{"compound": "YFeCuNi3", "space_group": "P-6m2", "method": "DFT (r2SCAN)", "magnetization M [μ_B/atom]": 0.6}
{"compound": "HfSn3Se8", "space_group": "R-3m", "method": "MACE-MPA-0 (machine-learned potential)", "K0 [GPa]": 28}
{"compound": "Al2Mn2SiGe", "space_group": "P4mm", "system": "1 + 1 superlattice", "method": "SevenNet-0 (machine-learned potential)", "formation energy per atom [eV atom⁻¹]": -0.3}
{"compound": "Sn2TeS3", "space_group": "C2", "method": "HSE06@PBE", "calculated energy gap [eV]": 2.3}